First-principles data

| Compound | System | Theory | Remark | Result |
|---|---|---|---|---|
| MgCp2 adsorbed on α-cristobalite SiO2(101) with 4.9 single silanols per nm² | coverage 0.61 × 10¹⁴ cm⁻², molecular state | r²SCAN+rVV10 | this method missed its lab check; partly dissociated, with a bond stretched by over 18% | adsorption energy (negative if bound) -0.84 eV |
| AlMe2(OiPr) adsorbed on β-Si3N4(0001) with 6.0 NH2 and 6.0 NH per nm² | coverage 0.67 × 10¹⁴ cm⁻², molecular state | rev-vdW-DF2//r²SCAN+rVV10 | not checked against measurements; counts from the monomer, though the vapour can be largely dimers | adsorption energy (negative if bound) -1.58 eV |
| WCl6/a-Al2O3 with 7.2 surface OH groups per nm² | coverage 0.90 × 10¹⁴ cm⁻², molecular state | r²SCAN+rVV10 | not checked against measurements; one small patch, and a learned potential made the glass; the surface is metastable, as it has a lower form; a bond of the surface opens | adsorption energy (negative if bound) -0.85 eV |
| SiBr4 adsorbed on silicon (100)-(2×1) terminated with one H per dimer atom | coverage 0.85 × 10¹⁴ cm⁻², molecular state | rev-vdW-DF2//r²SCAN+rVV10 | not checked against measurements | adsorption energy (negative if bound) -0.36 eV |
| ClF3 on pristine rutile-type TiO2(110) | coverage 0.87 × 10¹⁴ cm⁻², molecular state | RPBE-D3//r²SCAN+rVV10 | not checked against measurements; depends on the slab's thickness; at best metastable, as a reacted form is lower in r2SCAN+rVV10 | adsorption energy (negative if bound) -0.49 eV |
| O on freestanding ML-MoS2 | adsorbate loading of 0.72 per nm² | rev-vdW-DF2//r²SCAN+rVV10 | not checked against measurements | adsorption energy (negative if bound) -3.64 eV; adsorption energy (against half a free O2 molecule) -0.56 eV |
| SiCl2 on Si-terminated Mo5Si3(110) | - | optB88-vdW//rev-vdW-DF2 | the same calculation in rev-vdW-DF2 missed its lab check | adsorption energy (negative if bound) -2.55 eV; formation energy (against HCl(g), SiH4(g) and H2(g)) -2.81 eV |
| MeSH adsorbed on hydroxylated monoclinic ZrO2(-111), with 4.5 bridging OH per nm² | coverage 0.75 × 10¹⁴ cm⁻², molecular state | ωB97M-V//r²SCAN+rVV10 | not checked against measurements; at best metastable, as a reacted form is lower in r2SCAN+rVV10 | adsorption energy (negative if bound) -0.89 eV |
| N2O on clean Cu(111) | coverage 1.14 × 10¹⁴ cm⁻², molecular state | r²SCAN+rVV10 | this method missed its lab check; at best metastable, as a reacted form is lower in r2SCAN+rVV10 | adsorption energy (negative if bound) -0.23 eV |
| Pt(MeCp)Me3 adsorbed on TiN(111), with a full layer of O in the places of the next N, and H on one O in three | coverage 1.08 × 10¹⁴ cm⁻², molecular state | r²SCAN+rVV10 | not checked against measurements; an idealized termination | adsorption energy (negative if bound) -0.91 eV |
| MoOCl2 on the (321) surface of molybdenum | - | RPBE//rev-vdW-DF2 | the same calculation in rev-vdW-DF2 missed its lab check; some starts fell apart, so it may be short-lived | adsorption energy (negative if bound) -4.43 eV; formation energy (against Mo(s), HCl(g), H2O(g) and H2(g)) -3.85 eV |
| CH3F on clean Ru(0001) | coverage 0.99 × 10¹⁴ cm⁻², molecular state | RPBE | the same calculation in r2SCAN+rVV10 missed its lab check; the program warned about an electronic state | adsorption energy (negative if bound) -0.02 eV |